crystal  space group  system  functional  remark  result
AgCuSn  -  (001) film, about 13 Å thick  PBEsol  -  a-axis length 4.123 Å; ⟨dNN⟩ 2.693 Å; thickness d from the bottommost to the topmost atom 10.07 Å
Ta6CN2  P-31m  S substituting for N, 1 in 6  PBEsol  doubtful: it includes the strain energy of another functional's geometry  ΔE_sub 3.32 eV
CsSnICl2  P4/mmm  -  PET-OMAD-S (machine-learned potential)  -  compression modulus 22 GPa
monoclinic ordered Li₂Ge₀.₅Si₀.₅S₃  No. 8  -  PBE  -  volume per atom 20.5 A^3/atom